Calculated properties

Crystal, Symmetry, Functional, m_e* [m0]
Br3 Cl1 Pt1, "Cc, no. 9", r²SCAN+D3(BJ), 2.15
F1 H5 K2 Mg1 Zn1, "I4mm, no. 107", PBEsol, 0.36
Ca1 Cs2 I6 Sr1, "Fm-3m, no. 225", r2SCAN, 0.49
Ca3 Mg1 Se4, "Imm2, no. 44", r2SCAN, 0.29
Bi3 I1 O4, "P4/mmm, no. 123", LDA, 0.20
Bi1 F1 Fr2 H5 Rb1, "I4mm, no. 107", HSE12, 0.49
Au1 I1 Li2, "Fm-3m, no. 225", rSCAN, 0.17
Cd2 S1 Se3 Zn2, "Amm2, no. 38", r²SCAN-L, 0.12
Ag1 I4 In1, "I-4, no. 82", r2SCAN, 0.49
Al1 Ga1 O6 W1, "P-31c, no. 163", BEEF-vdW, 1.01
Na2 O4 Si1 Sr1, "I-42m, no. 121", r2SCAN, 0.44
Al1 In1 S6 Si2, "Cm, no. 8", LMBJ, 0.57